Nb4P3N (P-31m) | r²SCAN+rVV10 | V/N 15 Å3/atom
MnVO3 (P-1) | r²SCANh | formation energy -2.5 eV atom⁻¹
CdZn2TeSe2 (Cmc21) | r²SCAN+rVV10 | V/N 26 Å3/atom
V4CP2(10-10) surface (P-62m) | r²SCAN | γ_surf 2.3 J/m2